DFT results

Formula  Space group  Functional  Remark  Maximum local moment m_max [Bohr magnetons]  Saturation magnetic polarisation J_s [T]  Lowest energy among non-FM spin configurations, referenced to FM [meV per magnetic atom]  experimental value
MnSb2Se4  C2/m, no. 12  r2SCAN+rVV10  -  4.36  0.00  -13  -
RuAgF6  P4_2/mcm, no. 132  r2SCAN+rVV10  the magnetic order is undecided  1.60  0.00  0.0  -
CuCsCl3  P4/m, no. 83  r2SCAN+rVV10  -  0.55  0.00  -8.9  CuCsCl3 (hexagonal, P6122): ordered moment 0.58 μB (for Cu, 4.2 K)
Na8Sr3MgNi4F24  P1  r²SCAN  the magnetic order is undecided  1.71  0.19  0.0  -